Calculated properties

two-layer pseudowollastonite (CaSiO3) | r2SCAN | electron Frohlich coupling: 2.91 | electron polaron binding: 174 meV | electron polaron mass: 0.88 m_e | mean longitudinal polar phonon: 57 meV
monoclinic ZrMgY2O6 (P2_1/c) | r2SCAN | electron Frohlich coupling: 3.37 | electron polaron binding: 247 meV | electron polaron mass: 2.9 m_e | hole Frohlich coupling: 4.74 | hole polaron binding: 362 meV | mean longitudinal polar phonon: 70 meV